First-principles data

| Compound | Space group | Case | Functional | Remark | Result |
|---|---|---|---|---|---|
| beta-Si₃N₄ | - | O in an interstitial position (Oᵢ), net spin 1 μB at charge -1 and 0 μB at charge -2 | DD-r2SCAN | one charge is never the lowest (negative U); the carrier changes its orbital on the way; one vibration describes it poorly; such barriers missed their lab check, and real ones can be far lower | classical electron capture barrier at charge -1 from the configuration coordinate diagram 1.60 eV; activation barrier for capture of an electron at charge -1, Marcus model 0.66 eV; Marcus activation energy for hole capture by the defect in charge state -2 0.20 eV |
| monoclinic HfO₂ | P2₁/c, monoclinic | Sr incorporated on the Hf sublattice (Sr(Hf)), net spin 0 μB at charge 0 and 1 μB at charge -1, in a metastable form at charge 0 | r2SCAN | one charge is never the lowest (negative U); the carrier changes its orbital on the way; from an extrapolated curve; such barriers missed their lab check, and real ones can be far lower | classical electron capture barrier at charge 0 from the configuration coordinate diagram 0.02 eV; activation barrier for capture of an electron at charge 0, Marcus model 0.00 eV |
| 4H-SiC | - | Hg incorporated on the Si sublattice (Hg(Si)), on the hexagonal site of Si, net spin 2 μB at charge 0 and 1 μB at charge -1 | HSE06 | the carrier changes its orbital on the way; from an extrapolated curve; such barriers missed their lab check, and real ones can be far lower | height of the crossing point above the initial-state minimum in the configuration coordinate diagram, hole capture at q = -1 0.62 eV |
| corundum (Al₂O₃) | - | P incorporated on the Al sublattice (P(Al)), net spin 1 μB at charge -3 and 0 μB at charge -4 | DD-r2SCAN | one charge is never the lowest (negative U); an unsure charge correction; such barriers missed their lab check, and real ones can be far lower | classical electron capture barrier at charge -3 from the configuration coordinate diagram 0.00 eV; activation barrier for capture of an electron at charge -3, Marcus model 0.00 eV |
| beta-Ga₂O₃ | - | Te incorporated on the O sublattice (Te(O)), on the O site with 3 Ga neighbours at a mean 1.91 Å, net spin 1 μB at charge +1 and 0 μB at charge 0 | HSE06 | one charge is never the lowest (negative U); the host also self-traps holes; from an extrapolated curve; such barriers missed their lab check, and real ones can be far lower | height of the crossing point above the initial-state minimum in the configuration coordinate diagram, hole capture at q = 0 0.40 eV |
| GaN | - | Ru in an interstitial position (Ruᵢ), net spin 0 μB at charge +2 and 1 μB at charge +1 | HSE06 | one charge is never the lowest (negative U); from an extrapolated curve; such barriers missed their lab check, and real ones can be far lower | classical electron capture barrier at charge +2 from the configuration coordinate diagram 0.03 eV; activation barrier for capture of an electron at charge +2, Marcus model 0.03 eV; Marcus activation energy for hole capture by the defect in charge state +1 0.79 eV |
| Si | - | Sb–N complex (Sb(Si)–Nᵢ), net spin 0 μB at charge +2 and 1 μB at charge +1 | r2SCAN | one charge would lose its carrier to a band; such barriers missed their lab check, and real ones can be far lower | height of the crossing point above the initial-state minimum in the configuration coordinate diagram, hole capture at q = +1 0.09 eV; Marcus activation energy for hole capture by the defect in charge state +1 0.09 eV |
| alpha-quartz SiO2 | P3221 | Zn on Si's site, net spin 0 μB at charge 0 and 1 μB at charge -1 | HISS | a lower electronic state was found; one vibration describes it poorly; such barriers missed their lab check, and real ones can be far lower | classical electron capture barrier at charge 0 from the configuration coordinate diagram 0.00 eV; activation barrier for capture of an electron at charge 0, Marcus model 0.13 eV; height of the crossing point above the initial-state minimum in the configuration coordinate diagram, hole capture at q = -1 0.06 eV; Marcus activation energy for hole capture by the defect in charge state -1 0.13 eV |
| InGaZnO₄ | P2/m, monoclinic | F–H complex (Fᵢ–Hᵢ), with its cations ordered, net spin 2 μB at charge +2 and 1 μB at charge +1 | HISS | the same atoms are lower as another defect; from an extrapolated curve; such barriers missed their lab check, and real ones can be far lower | classical electron capture barrier at charge +2 from the configuration coordinate diagram 0.90 eV; activation barrier for capture of an electron at charge +2, Marcus model 0.87 eV; Marcus activation energy for hole capture by the defect in charge state +1 0.12 eV |
| rutile (TiO₂) | - | Ag incorporated on the Ti sublattice (Ag(Ti)), net spin 1 μB at charge 0 and 0 μB at charge -1, in a metastable form at charge 0 | HSE06 | the spin is unsure; depends on the cell's size; the host also self-traps holes; such barriers missed their lab check, and real ones can be far lower | height of the crossing point above the initial-state minimum in the configuration coordinate diagram, hole capture at q = -1 0.00 eV; Marcus activation energy for hole capture by the defect in charge state -1 0.00 eV |
| monoclinic ZrO2 | P21/c | Li on Zr's site, net spin 0 μB at charge -1 and 1 μB at charge -2 | HISS | one charge is never the lowest (negative U); one vibration describes it poorly; the host also self-traps holes; such barriers missed their lab check, and real ones can be far lower | height of the crossing point above the initial-state minimum in the configuration coordinate diagram, hole capture at q = -2 0.67 eV |
| Ge | - | substitutional Cr impurity (Cr(Ge)), net spin 3 μB at charge -1 and 4 μB at charge -2 | r2SCAN | the carrier changes its orbital on the way; one charge would lose its carrier to a band; this level is far from its measurements; from an extrapolated curve; such barriers missed their lab check, and real ones can be far lower | classical electron capture barrier at charge -1 from the configuration coordinate diagram 0.93 eV |
| zinc blende SiGe | - | Mn incorporated on the Si sublattice (Mn(Si)), an ordered alloy, net spin 4 μB at charge -1 and 5 μB at charge -2 | HISS | such barriers missed their lab check, and real ones can be far lower | classical electron capture barrier at charge -1 from the configuration coordinate diagram 0.33 eV; activation barrier for capture of an electron at charge -1, Marcus model 0.37 eV; Marcus activation energy for hole capture by the defect in charge state -2 0.93 eV |